At the r2SCAN with half a core hole level, an O atom (neighbours Zn at 1.97 Å (which has 4 O), In at 2.20 Å (5 O), In at 2.27 Å (7 O), In at 2.37 Å (6 O); 2.76 Å from the defect) at an O vacancy (charge +2; the missing O was bonded to 3 In; nearest metals In at 2.1 Å, In at 2.6 Å, In at 3.4 Å, In at 3.5 Å and In at 3.5 Å) in a-In-Zn-O (cation ratio In:Zn = 2:1) (1 eV broadening, energy scale calibrated to ZnO's measured peak) (remark: such values missed their lab check; a learned potential made the glass) shows an O K-edge absorption onset at a cross section of 0.25 Mb of 531.16 eV, an absorption-weighted mean photon energy ⟨E⟩ at the O K edge from 528 to 548 eV of 537.93 eV, an O K-edge XANES peak energy (peak 1 of 3) of 533.3 eV, an energy of the 2nd of 3 maxima in the oxygen K-edge X-ray absorption spectrum of 537.5 eV and a position of the 3rd of 3 oxygen K-edge X-ray absorption peaks of 545.8 eV.
At the r2SCAN with a full core hole level, an O atom (neighbours Ga at 1.85 Å (which has 5 O), Zn at 2.15 Å (4 O), In at 2.23 Å (6 O), In at 2.25 Å (5 O); 2.44 Å from the defect) at an O vacancy (charge +2; the missing O was bonded to 2 In and 1 Ga; nearest metals Ga at 2.3 Å, In at 2.5 Å, Zn at 2.6 Å, In at 2.9 Å and Zn at 3.2 Å) in a-InGaZnO4 (cooling rate 3 K/ps) (1 eV broadening, energy scale calibrated to ZnO's measured peak) (remark: such values missed their lab check; a learned potential made the glass; includes a lasting rearrangement of the glass) shows an O K-edge absorption onset at a cross section of 0.25 Mb of 531.93 eV, an absorption-weighted mean photon energy ⟨E⟩ at the O K edge from 528 to 548 eV of 538.53 eV, an O K-edge XANES peak energy (peak 1 of 3) of 533.7 eV, an energy of the 2nd of 3 maxima in the oxygen K-edge X-ray absorption spectrum of 538.2 eV and a position of the 3rd of 3 oxygen K-edge X-ray absorption peaks of 543.6 eV.
According to LAK with a full core hole on r2SCAN geometries, an O atom (neighbours Ga at 1.86 Å (which has 5 O), Zn at 2.01 Å (5 O), In at 2.13 Å (6 O)) in amorphous 3:2:1 indium-gallium-zinc oxide (defect-free, quenched sample 2, 1 eV broadening, energy scale calibrated to ZnO's measured peak) (remark: such values missed their lab check; a learned potential made the glass) has an O K-edge absorption onset at a cross section of 0.25 Mb of 531.72 eV, an absorption-weighted mean photon energy ⟨E⟩ at the O K edge from 528 to 548 eV of 538.50 eV, an O K-edge XANES peak energy (peak 1 of 4) of 534.6 eV, an energy of the 2nd of 4 maxima in the oxygen K-edge X-ray absorption spectrum of 536.3 eV, a position of the 3rd of 4 oxygen K-edge X-ray absorption peaks of 537.9 eV and an E_peak (O K-edge XAS, peak 4 of 4) of 545.1 eV.
At the r2SCAN with half a core hole level, an O atom (of a hydroxyl; neighbours Ga at 1.88 Å (which has 4 O), Zn at 2.02 Å (4 O); H at 0.980 Å; 0.98 Å from the defect) at interstitial H (charge +1; as a hydroxyl; nearest metals Ga at 2.4 Å, Zn at 2.4 Å, Ga at 2.6 Å, Ga at 3.1 Å and Ga at 3.3 Å) in amorphous Ga-Zn oxide (Ga:Zn = 2:1) (1 eV broadening, energy scale calibrated to ZnO's measured peak) (remark: such values missed their lab check; a learned potential made the glass) shows an O K-edge absorption onset at a cross section of 0.25 Mb of 533.87 eV, an absorption-weighted mean photon energy ⟨E⟩ at the O K edge from 528 to 548 eV of 540.42 eV, an O K-edge XANES peak energy (peak 1 of 2) of 535.7 eV and an energy of the 2nd of 2 maxima in the oxygen K-edge X-ray absorption spectrum of 540.2 eV.
At the r2SCAN with half a core hole level, an O atom (neighbours Ga at 2.00 Å (which has 5 O), Zn at 2.01 Å (4 O), In at 2.06 Å (4 O), Zn at 2.06 Å (4 O); 1.72 Å from the defect) at an O vacancy (charge +2; the missing O was bonded to 2 In and 2 Zn; nearest metals Zn at 2.2 Å, In at 2.2 Å, Zn at 2.6 Å, In at 2.6 Å and Ga at 3.3 Å) in amorphous 5:1:6 indium-gallium-zinc oxide (1 eV broadening, energy scale calibrated to ZnO's measured peak) (remark: such values missed their lab check; a learned potential made the glass) shows an O K-edge absorption onset at a cross section of 0.25 Mb of 531.72 eV, an absorption-weighted mean photon energy ⟨E⟩ at the O K edge from 528 to 548 eV of 538.57 eV, an O K-edge XANES peak energy (peak 1 of 2) of 535.9 eV and an energy of the 2nd of 2 maxima in the oxygen K-edge X-ray absorption spectrum of 541.4 eV.
According to r2SCAN with half a core hole, an O atom (of a hydroxyl; neighbours In at 2.20 Å (which has 6 O), In at 2.20 Å (7 O), In at 2.48 Å (6 O); H at 0.989 Å; 0.99 Å from the defect) at interstitial H (charge +1; as a hydroxyl; nearest metals In at 2.5 Å, In at 2.6 Å, Ga at 2.6 Å, In at 3.0 Å and In at 3.3 Å) in a-In-Ga-O (cation ratio In:Ga = 2:1) (1 eV broadening, energy scale calibrated to ZnO's measured peak) (remark: such values missed their lab check; a learned potential made the glass) has an O K-edge absorption onset at a cross section of 0.25 Mb of 533.36 eV, an absorption-weighted mean photon energy ⟨E⟩ at the O K edge from 528 to 548 eV of 539.85 eV, an O K-edge XANES peak energy (peak 1 of 2) of 534.8 eV and an energy of the 2nd of 2 maxima in the oxygen K-edge X-ray absorption spectrum of 539.4 eV.
At the r2SCAN with half a core hole level, an O atom (neighbours Zn at 1.97 Å (which has 4 O), Zn at 2.07 Å (5 O), In at 2.13 Å (6 O), In at 2.29 Å (6 O)) in amorphous 1:1:2 indium-gallium-zinc oxide (defect-free, quenched sample 8, 1 eV broadening, energy scale calibrated to ZnO's measured peak) (remark: such values missed their lab check; a learned potential made the glass) shows an O K-edge absorption onset at a cross section of 0.25 Mb of 531.64 eV, an absorption-weighted mean photon energy ⟨E⟩ at the O K edge from 528 to 548 eV of 538.45 eV, an O K-edge XANES peak energy (peak 1 of 3) of 533.6 eV, an energy of the 2nd of 3 maxima in the oxygen K-edge X-ray absorption spectrum of 538.2 eV and a position of the 3rd of 3 oxygen K-edge X-ray absorption peaks of 546.0 eV.
At the LAK with a full core hole on r2SCAN geometries level, an O atom (neighbours Zn at 1.97 Å (which has 4 O), Zn at 2.09 Å (5 O), In at 2.10 Å (5 O), In at 2.18 Å (6 O)) in amorphous 2:1:2 indium-gallium-zinc oxide (defect-free, quenched sample 7, 1 eV broadening, energy scale calibrated to ZnO's measured peak) (remark: such values missed their lab check; a learned potential made the glass) shows an O K-edge absorption onset at a cross section of 0.25 Mb of 531.64 eV, an absorption-weighted mean photon energy ⟨E⟩ at the O K edge from 528 to 548 eV of 538.51 eV, an O K-edge XANES peak energy (peak 1 of 2) of 534.9 eV and an energy of the 2nd of 2 maxima in the oxygen K-edge X-ray absorption spectrum of 542.0 eV.